Simulation summary

With HSE06 ΔSCF on r2SCAN geometries, we obtain for interstitial Au in wurtzite GaN (space group P63mc) (charge +1, atom: Au with 2 N at 1.97 to 2.04 Å and 4 Ga at 2.26 to 2.73 Å, part of the defect) (remark: such values missed their lab check, which had only other elements; the frozen core may make Au's shifts too large) an Au 4f core-level binding energy shift relative to substitutional Au on the Ga site in charge state -2 of 3.90 eV.